First-principles data

dititanium trioxide (space group R3̄m), at 3 GPa by GFN1-xTB (tight binding) (remark: doubtful: it relaxed to a cell whose proportions differ from the given one's by over 8%) -> theoretical band gap 0.69 eV; vs measured: Ti2O3 (corundum, R-3c) at ambient pressure: band gap 0.2 eV (approximate, semiconducting phase below 390 K)